Simulation summary

M'-LuTaO4 [P2/c] was studied in SCAN, where its calculated direct gap Eg,dir equals 4.840 eV.
Zr2IrRu3 [R-3m] was studied in PET-OMat-S (machine-learned potential) (remark: without LO-TO splitting), where its highest-frequency Γ mode without LO–TO splitting equals 269 1/cm.
Within r²SCAN, Cu2TiSeTe2 [Cmc21] (-1% uniaxial strain along [010]) is found to have a longest Te bond length in the first coordination shell of 2.900 Å.
Within GGA-PBEsol, GaVO4 [Pnc2] is found to have a unit-cell edge length a of 4.773 Å, a unit-cell parameter b of 4.403 Å, a unit-cell parameter c of 5.567 Å, a density of 5.242 g/cm3 and an average nearest-neighbor distance of 1.797 Å.